First-principles data

Formula  Symmetry  Case  Functional  Remark  Result  measured
NaAgPdSe₂  C2/m  -  r2SCAN+rVV10  -  density 5.76 g/cm³; energy above competing phases 53 meV/atom; cohesive energy 3.37 eV/atom  -
Cd3I2  C2/m  -  HSE06  -  calculated band gap 0.9 eV  -
1T-titanium(IV) telluride  -  -  r2SCAN, from the Fermi surface  -  mean plasma frequency in r2SCAN 3.16 eV  -
ScGe2  Cmcm  (150) surface  r2SCAN  -  work function 4.3 eV  -
neodymium orthotantalate  P2₁/c  -  HSE06  4f levels left out  calculated least direct gap 5.38 eV; calculated band gap with spin-orbit coupling 5.19 eV  -
Tm₆CoTe₂  P6̄2m  -  r2SCAN  -  density 9.74 g/cm³; states at Fermi level 0.86 per eV per atom  -
Sr₆Nb₂O₁₁(1̄11) surface  P1  -  r2SCAN  perhaps lowered by a distortion  surface energy 1.0 J/m²  -
Zr₃O₃N₂  Cmcm  -  r2SCAN+rVV10 with independent particles and HSE06's gap, at long wavelengths  -  long-wave birefringence by independent particles 0.155; long-wave refractive index by independent particles 2.26  -
Cd2P2O7  P-1  (001) surface  r2SCAN+rVV10  -  surface energy 0.6 J/m²  -
L12 MnZn₃  Pm3̄m  -  r2SCAN  -  density 7.53 g/cm³; energy above competing phases -17 meV/atom; cohesive energy 2.00 eV/atom; states at Fermi level 0.37 per eV per atom  -
zinc blende ZnPo  -  -  r2SCAN+rVV10  -  net moment 0.0 μB per atom  -
monoclinic copper germanium sulphide  -  -  r2SCAN  -  density 4.48 g/cm³; energy above competing phases 9 meV/atom; cohesive energy 3.83 eV/atom  density 4.36 g/cm³
ordered BaSe₀.₇₅S₀.₂₅  I4/mmm  -  r2SCAN+rVV10  -  density 4.82 g/cm³; energy above competing phases 6 meV/atom; cohesive energy 4.91 eV/atom  -
HfTaSe₄  C2/m  -  r2SCAN  -  calculated band gap 0.0 eV  -
Na₂Sr₄N  I4₁/amd  -  r2SCAN  -  bulk modulus 18 GPa  -
Sm₂MnRhO₆  P1̄  -  HSE06  4f levels left out  calculated band gap 2.1 eV  -
double perovskite Sr₂LuBiO₆  -  -  r2SCAN+rVV10  -  energy of formation -2.7 eV per atom  -
double perovskite Ba₂InSbO₆  -  -  r2SCAN+rVV10  -  shear modulus 93 GPa; Young's modulus 233 GPa  -
Cu₂Ti₃V(PO₄)₆  P1  -  r2SCAN+U  the magnetic order is undecided  largest atomic moment 1.43 μB; magnetisation 0.03 T; size of the spin polarisation at Fermi level 100 %; lead of parallel spins over the best other order 3 meV per magnetic atom  -
Sr4Nb3O10  Pbca  wavelength: 633, thickness: 10  r2SCAN, for the best-conducting or the mean polarisation  -  energy of the lowest plasmon for the best-conducting or the mean polarisation 2.05 eV  -
Li₂MgZrO₄  I4̄m2  -  HSE06  -  calculated least direct gap 4.99 eV; density 4.06 g/cm³; energy above competing phases 22 meV/atom  -
V₂AlB₆(101̄1) surface  P6/mmm  -  r2SCAN  -  work function 4.7 eV  -
KGaSb₄  Pnma  -  Boltzmann equation in r2SCAN+rVV10  -  share of the lattice thermal conductivity that is tunnelling between modes at 300 K by the Boltzmann equation in r2SCAN 5.00 %; ratio of the best direction's lattice thermal conductivity to the worst's at 300 K by the Boltzmann equation in r2SCAN 4.58; lattice thermal conductivity in its worst direction at 300 K by the Boltzmann equation in r2SCAN 0.73 W/(m K); mean width of the phonons, as a share of their frequency, at 300 K by the Boltzmann equation in r2SCAN 1.50 %; mean lattice thermal conductivity at 300 K by the Boltzmann equation in r2SCAN 1.63 W/(m K)  -
K₂CuNbS₄  Fddd  -  HSE06  -  calculated band gap 3.0 eV  -
barium orthovanadate  R3̄m  -  r2SCAN  -  electronic permittivity 3.68; lowest optical vibration 41 cm⁻¹; highest vibration at Γ, with the longitudinal shift 935 cm⁻¹; largest principal refractive index 1.93; largest principal Born charge of V 3.46 e  -
KBaCu₂Te₄  I4mm  -  r2SCAN+rVV10, from the optical spectrum  -  plasma energy of the free electrons 4.73 eV  -
CaMgBi  I4/mmm  -  r2SCAN+rVV10  -  net moment 0.0 μB per atom  -
Cu₂ZnGeTeS₃  Cm  -  HSE06  -  complexity factor of the electrons in HSE06 1; electron mass in HSE06, in the lightest direction 0.20 mₑ; electron mass in HSE06, in the heaviest direction 0.25 mₑ; least vertical distance from the electrons' band to the next, near its edge, in HSE06 1.22 eV; assured complexity factor of the electrons in HSE06 0.9; assured density-of-states mass of the electrons in HSE06 0.19 mₑ  -
chalcopyrite zinc silicon diphosphide  I4̄2d  temperature: 300, mass of: Si, mass: 65.4  Boltzmann equation in r2SCAN, with Si's mass set to 65.4  -  mean lattice thermal conductivity at 300 K by the Boltzmann equation in r2SCAN, with one element's mass changed 39.03 W/(m K); lattice thermal conductivity in its best direction at 300 K by the Boltzmann equation in r2SCAN, with one element's mass changed 39.43 W/(m K); lattice thermal conductivity in its worst direction at 300 K by the Boltzmann equation in r2SCAN, with one element's mass changed 38.82 W/(m K); ratio of the best direction's lattice thermal conductivity to the worst's at 300 K by the Boltzmann equation in r2SCAN, with one element's mass changed 1.02; mean lattice thermal conductivity with one isotope of each element at 300 K by the Boltzmann equation in r2SCAN, with one element's mass changed 40.63 W/(m K); mean width of the phonons, as a share of their frequency, at 300 K by the Boltzmann equation in r2SCAN, with one element's mass changed 0.81 %  -
Ca2Pt2Ag  Immm  (101) surface  r2SCAN  -  surface energy 1.0 J/m²  -
Na₃AlP₂  Ibam  -  phonons at Γ and the response to a field (r2SCAN)  -  static permittivity, as AMSET was given it 14.9; polar phonon's effective energy 27 meV  -
Ga2Te3  Imm2  -  r2SCAN  -  energy of formation -0.4 eV per atom  Ga2Te3 (F-43m): formation enthalpy -199 kJ/mol (298 K, calorimetry)